| Crystal | Case | Functional | Remark | Result |
|---|---|---|---|---|
| free-standing (010) slab of monoclinic (P21/c) ZrO2 with 6 cation layers | pristine surfaces, ε_biaxial = +1.5% | r2SCAN+rVV10 | not checked against measurements | average cation Bader charge in cation layer 1 from the surface (averaged over both surfaces) 2.63 e; average cation Bader charge in cation layer 2 from the surface (averaged over both surfaces) 2.66 e; average cation Bader charge in cation layer 3 from the surface (averaged over both surfaces) 2.67 e |
| free-standing (100) slab of monoclinic (P21/c) Hf0.5Zr0.5O2 with 7 cation layers | plane-by-plane Hf/Zr ordering, uncovered surfaces | r2SCAN+rVV10 | not checked against measurements | mean cation Bader charge QB in cation layer 1 from the higher-vacuum-level side 2.57 e; mean cation Bader charge QB in cation layer 2 from the higher-vacuum-level side 2.65 e; mean cation Bader charge QB in cation layer 3 from the higher-vacuum-level side 2.66 e; mean cation Bader charge QB in cation layer 4 from the higher-vacuum-level side 2.66 e; mean cation Bader charge QB in cation layer 5 from the higher-vacuum-level side 2.66 e; mean cation Bader charge QB in cation layer 6 from the higher-vacuum-level side 2.64 e |
| a free-standing (010) film of 10 cation layers cut from β (C2/m) Ga2O3 | indexed on a 12.2 × 3.0 × 5.8 Å cell, with 3 × (O replaced by 2 F) on each face per 69 Å² cell | r2SCAN+rVV10 | not checked against measurements | average cation Bader charge in cation layer 1 from the surface (averaged over both surfaces) 2.02 e; average cation Bader charge in cation layer 2 from the surface (averaged over both surfaces) 1.97 e; average cation Bader charge in cation layer 3 from the surface (averaged over both surfaces) 1.96 e; average cation Bader charge in cation layer 4 from the surface (averaged over both surfaces) 1.96 e; average cation Bader charge in cation layer 5 from the surface (averaged over both surfaces) 1.96 e |
| a free-standing (100) film of 6 cation layers cut from antipolar orthorhombic (Pbca) HfO2 | indexed on a 10.0 × 5.2 × 5.0 Å cell, with 2 NH3 taken up on each face per 26 Å² cell | r2SCAN+rVV10 | not checked against measurements | average cation Bader charge in cation layer 1 from the surface (averaged over both surfaces) 2.63 e; average cation Bader charge in cation layer 2 from the surface (averaged over both surfaces) 2.66 e; average cation Bader charge in cation layer 3 from the surface (averaged over both surfaces) 2.66 e |
| substrate-free film of 16 cation planes cut parallel to (110) from a halite-type GaN crystal (Fm-3m) | unpassivated | r2SCAN+rVV10 | not checked against measurements | average cation Bader charge in cation layer 1 from the surface (averaged over both surfaces) 1.51 e; average cation Bader charge in cation layer 2 from the surface (averaged over both surfaces) 1.59 e; average cation Bader charge in cation layer 3 from the surface (averaged over both surfaces) 1.60 e; average cation Bader charge in cation layer 4 from the surface (averaged over both surfaces) 1.65 e; average cation Bader charge in cation layer 5 from the surface (averaged over both surfaces) 1.73 e; average cation Bader charge in cation layer 6 from the surface (averaged over both surfaces) 1.74 e |
| a free-standing (001) film of 6 cation layers cut from brookite (Pbca) TiO2 | indexed on a 9.2 × 5.4 × 5.1 Å cell, at +2% biaxial strain, bare | r2SCAN+rVV10 | not checked against measurements | average cation Bader charge in cation layer 1 from the surface (averaged over both surfaces) 2.25 e; average cation Bader charge in cation layer 2 from the surface (averaged over both surfaces) 2.33 e; average cation Bader charge in cation layer 3 from the surface (averaged over both surfaces) 2.34 e |